| Formula | Case | Theory | Remark | Result |
|---|---|---|---|---|
| OH-terminated amorphous Al$_2$O$_3$ (7.2 OH nm⁻²) | reaction [C5H7O2]* + Ru(tmm)(CO)3 → [C5H7O2]Ru(tmm)(CO)2* + CO (Ru(tmm)(CO)3 = tricarbonyl(trimethylenemethane)ruthenium) at a full inhibitor layer of acetylacetone (enol) (bound by Hacac + OH* → C5H7O2* + H2O; 3.6 per nm²), less one molecule per cell,, supercell area 1.11 nm², p$_{gas}$ = 10 Pa | transition-state theory on optB88-vdW//r²SCAN+rVV10 | not checked against measurements; an unconfirmed saddle; one patch of a glass that a learned potential made; the slab has a lower form; with estimated vibrations | Arrhenius activation energy E$_a$ with the adsorbed state as initial state, T = 250 °C 1.75 eV; log10 k$_{fwd}$ (k$_{fwd}$ in s⁻¹, adsorbed reactant) at 250 °C -4.9; lg(k$_{rev}$/s⁻¹), T = 250 °C 5.6; log10 of the reaction probability per surface collision at 250 °C -17.7 |
| pristine Ru(0001) | reaction Ru(EtCp)2 → C14H17Ru* + H* (by C-H scission; Ru(EtCp)2 = bis(ethylcyclopentadienyl)ruthenium) at a full inhibitor layer of butylamine (bound by BuNH2 → C4H10N* + ½ H2; 2.5 per nm²), less one molecule per cell,, supercell area 1.57 nm², p$_{gas}$ = 10 Pa | transition-state theory on r²SCAN+rVV10 | not checked against measurements; a higher saddle may lie on the way; an unconfirmed saddle; the inhibitors move aside, over an unknown barrier; with estimated vibrations | Arrhenius activation energy E$_a$ with the adsorbed state as initial state, T = 250 °C 0.23 eV; base-10 logarithm of the Arrhenius A factor for reaction from the adsorbed precursor state in s⁻¹ at 250 °C 13.1; log10 k$_{fwd}$ (k$_{fwd}$ in s⁻¹, adsorbed reactant) at 250 °C 10.9; lg(k$_{rev}$/s⁻¹), T = 250 °C -0.8; log10 of the reaction probability per surface collision at 250 °C 0.0 |
| bare TiN(100) | reaction RuO4 → RuO3* + O* at a full inhibitor layer of pivalic acid (bound by tBuCOOH → C5H9O2* + ½ H2; 3.9 per nm²), 1.78 nm² cell, gas at 10 Pa | transition-state theory on optB88-vdW//r²SCAN+rVV10 | not checked against measurements; each molecule is taken to wait as the bound ion; from a constrained structure, not a true saddle; its electronic state is in doubt; the adsorbed precursor is ionized, so this holds only at about one per cell; the reference layer relaxed to a lower form; the top may be a constrained point on the way into the layer; with estimated vibrations | Arrhenius activation energy E$_a$ with the adsorbed state as initial state, T = 250 °C 1.58 eV; log10 k$_{fwd}$ (k$_{fwd}$ in s⁻¹, adsorbed reactant) at 250 °C -3.2 |
| SiOCH, modeled as methylated amorphous SiO$_2$ with 2.8 Si-CH$_3$ and 1.4 OH per nm² | reaction OH* + MeSH → SMe* + H2O (MeSH = methanethiol), supercell area 1.45 nm², p$_{gas}$ = 10 Pa | transition-state theory on ωB97M-V//r²SCAN+rVV10 | r2SCAN+rVV10 missed its lab check on sticking probabilities; one patch of a glass that a learned potential made; the slab may have a lower form; with estimated vibrations | Arrhenius activation energy E$_a$ with the adsorbed state as initial state, T = 250 °C 1.69 eV; log10 k$_{fwd}$ (k$_{fwd}$ in s⁻¹, adsorbed reactant) at 250 °C -5.1; lg(k$_{rev}$/s⁻¹), T = 250 °C 3.2; log10 of the reaction probability per surface collision at 250 °C -16.5 |
| Cu2O(100) with 5.6 bridging OH per nm² (a model of copper's native oxide) | reaction Mo(CO)6 → Mo(CO)5* + CO, 1.43 nm² cell, gas at 10 Pa | transition-state theory on HSE06-D3(BJ)//r²SCAN+rVV10 | r2SCAN+rVV10 missed its lab check on sticking probabilities | Arrhenius activation energy E$_a$ with the adsorbed state as initial state, T = 250 °C 1.20 eV; log10 k$_{fwd}$ (k$_{fwd}$ in s⁻¹, adsorbed reactant) at 250 °C 0.5; lg(k$_{rev}$/s⁻¹), T = 250 °C 8.6; log10 of the reaction probability per surface collision at 250 °C -10.9 |
| amorphous Si$_3$N$_4$ with surface densities of 4.3 NH$_2$ and 4.3 NH per nm² | reaction N-H* + benzaldehyde → N-(benzaldehyde·H)*, supercell area 1.16 nm², p$_{gas}$ = 10 Pa | transition-state theory on optB88-vdW//r²SCAN+rVV10 | r2SCAN+rVV10 missed its lab check on sticking probabilities; its edge-sharing tetrahedra may be unusually reactive; one patch of a glass that a learned potential made; the slab has a lower form | Arrhenius activation energy E$_a$ with the adsorbed state as initial state, T = 250 °C 1.04 eV; log10 k$_{fwd}$ (k$_{fwd}$ in s⁻¹, adsorbed reactant) at 250 °C -0.1; lg(k$_{rev}$/s⁻¹), T = 250 °C 1.4; log₁₀ of the forward reaction rate per surface site (s⁻¹) at 250 °C, back reaction ignored -5.5 |
| amorphous HfO$_2$ bearing 6.7 fluorine atoms per square nanometer | reaction F* + aniline → NHPh* + HF, supercell area 1.19 nm², p$_{gas}$ = 10 Pa | transition-state theory on HSE06-D3(BJ)//r²SCAN+rVV10 | r2SCAN+rVV10 missed its lab check on sticking probabilities; includes a rearrangement of the surface; one patch of a glass that a learned potential made; the slab has a lower form | Arrhenius activation energy E$_a$ with the adsorbed state as initial state, T = 250 °C 2.07 eV; log10 k$_{fwd}$ (k$_{fwd}$ in s⁻¹, adsorbed reactant) at 250 °C -7.4 |
| bare W(110) | reaction HfCp(NMe2)3 → C11H22HfN3* + H* (by C-H scission; HfCp(NMe2)3 = (cyclopentadienyl)tris(dimethylamido)hafnium) at a full inhibitor layer of benzenethiol (bound by PhSH → C6H5* + S* + ½ H2; 2.0 per nm²), 1.48 nm² cell, gas at 10 Pa | transition-state theory on r²SCAN+rVV10 | not checked against measurements; with estimated vibrations | Arrhenius activation energy E$_a$ with the adsorbed state as initial state, T = 250 °C 0.46 eV; base-10 logarithm of the Arrhenius A factor for reaction from the adsorbed precursor state in s⁻¹ at 250 °C 8.2; log10 k$_{fwd}$ (k$_{fwd}$ in s⁻¹, adsorbed reactant) at 250 °C 3.7; log10 of the reaction probability per surface collision at 250 °C -6.4 |
| bare Co(0001) | reaction Hf(NMe2)4 → C8H23HfN4* + H* (by C-H scission; Hf(NMe2)4 = tetrakis(dimethylamido)hafnium) at a full inhibitor layer of aniline (bound by aniline → C6H6N* + ½ H2; 2.0 per nm²), 1.47 nm² cell, gas at 10 Pa | transition-state theory on rev-vdW-DF2//r²SCAN+rVV10 | not checked against measurements; an unconfirmed saddle; the inhibitors move aside, over an unknown barrier; with estimated vibrations | Arrhenius activation energy E$_a$ with the adsorbed state as initial state, T = 250 °C 0.69 eV; log10 k$_{fwd}$ (k$_{fwd}$ in s⁻¹, adsorbed reactant) at 250 °C 3.3; lg(k$_{rev}$/s⁻¹), T = 250 °C 11.2; log10 of the reaction probability per surface collision at 250 °C -7.6 |
| bare Cu(100) | reaction SiMe3(NMe2) → C5H14NSi* + H* (by C-H scission; SiMe3(NMe2) = (dimethylamino)trimethylsilane), 1.01 nm² cell, gas at 10 Pa | transition-state theory on optB88-vdW//r²SCAN+rVV10 | r2SCAN+rVV10 missed its lab check on sticking probabilities | Arrhenius activation energy E$_a$ with the adsorbed state as initial state, T = 250 °C 1.19 eV; log10 k$_{fwd}$ (k$_{fwd}$ in s⁻¹, adsorbed reactant) at 250 °C 0.7; lg(k$_{rev}$/s⁻¹), T = 250 °C 6.0; log10 of the reaction probability per surface collision at 250 °C -9.2 |
| pristine Mo(110) | reaction MoCp2H2 → MoH(C5H5)2* + H* (MoCp2H2 = bis(cyclopentadienyl)dihydridomolybdenum) at a full inhibitor layer of bis(dimethylamino)dimethylsilane (bound by SiMe2(NMe2)2 → SiC6H17N2* + ½ H2; 2.0 per nm²), less one molecule per cell,, supercell area 1.54 nm², p$_{gas}$ = 10 Pa | transition-state theory on r²SCAN+rVV10 | not checked against measurements; with estimated vibrations | Arrhenius activation energy E$_a$ with the adsorbed state as initial state, T = 250 °C 0.27 eV; base-10 logarithm of the Arrhenius A factor for reaction from the adsorbed precursor state in s⁻¹ at 250 °C 13.1; log10 k$_{fwd}$ (k$_{fwd}$ in s⁻¹, adsorbed reactant) at 250 °C 10.5; lg(k$_{rev}$/s⁻¹), T = 250 °C 5.7; log10 of the reaction probability per surface collision at 250 °C 0.0 |
| Si(100)-(2×1), with one OH and one H on each dimer, and every OH on the same side of the row | reaction Mo(CO)6 → Mo(CO)5* + CO, 1.18 nm² cell, gas at 10 Pa | transition-state theory on HSE06-D3(BJ)//r²SCAN+rVV10 | r2SCAN+rVV10 missed its lab check on sticking probabilities | Arrhenius activation energy E$_a$ with the adsorbed state as initial state, T = 250 °C 1.34 eV; log10 k$_{fwd}$ (k$_{fwd}$ in s⁻¹, adsorbed reactant) at 250 °C -0.1; lg(k$_{rev}$/s⁻¹), T = 250 °C 7.8; log10 of the reaction probability per surface collision at 250 °C -12.6 |
| OH-terminated amorphous Ta$_2$O$_5$ (4.7 OH nm⁻²) | reaction OH* + Hacac → acac* + H2O (Hacac = acetylacetone (enol)), supercell area 1.27 nm², p$_{gas}$ = 10 Pa | transition-state theory on optB88-vdW//r²SCAN+rVV10 | r2SCAN+rVV10 missed its lab check on sticking probabilities; one patch of a glass that a learned potential made; the slab has a lower form | Arrhenius activation energy E$_a$ with the adsorbed state as initial state, T = 250 °C 0.27 eV; log10 k$_{fwd}$ (k$_{fwd}$ in s⁻¹, adsorbed reactant) at 250 °C 10.1; lg(k$_{rev}$/s⁻¹), T = 250 °C 12.9; log10 of the reaction probability per surface collision at 250 °C 0.0 |
| amorphous TiO2 with 4.1 OH per nm² | reaction OH* + EtOH → OEt* + H2O (EtOH = ethanol), 1.46 nm² cell, gas at 10 Pa | transition-state theory on r²SCAN+rVV10 | this method missed its lab check on sticking probabilities; a lower path may exist; one patch of a glass that a learned potential made; the saddle may be that of another motion | Arrhenius activation energy E$_a$ with the adsorbed state as initial state, T = 250 °C 0.67 eV; base-10 logarithm of the Arrhenius A factor for reaction from the adsorbed precursor state in s⁻¹ at 250 °C 14.0; log10 k$_{fwd}$ (k$_{fwd}$ in s⁻¹, adsorbed reactant) at 250 °C 7.6; lg(k$_{rev}$/s⁻¹), T = 250 °C 12.6; log10 of the reaction probability per surface collision at 250 °C -2.1 |